Computed values

| Crystal | Space group | Functional | Mean atomic volume [A^3/atom] |
|---|---|---|---|
| RuB | P-6m2 | DFT-r2SCAN | 10 |
| Zr2Pd2Au | Cmcm | DFT-r2SCAN | 18 |